Simulation summary

According to r²SCAN+rVV10, the (001) tetragonal ThOTe surface [P4/nmm, #129] has an ionization energy of 5.71 eV.
According to Boltzmann equation in r²SCAN+rVV10, tetragonal ordered Hg0.2Cd0.8Te [I-4, #82] (temperature: 300) has a mean lattice thermal conductivity at 300 K by the Boltzmann equation in r2SCAN of 1.41 W/(m K), a lattice thermal conductivity in its worst direction at 300 K by the Boltzmann equation in r2SCAN of 1.31 W/(m K), a ratio of the best direction's lattice thermal conductivity to the worst's at 300 K by the Boltzmann equation in r2SCAN of 1.10, a mean width of the phonons, as a share of their frequency, in r2SCAN with dispersion forces at 300 K of 3.9 % and a share of the lattice thermal conductivity that is tunnelling between modes in r2SCAN with dispersion forces at 300 K of 8.08 %.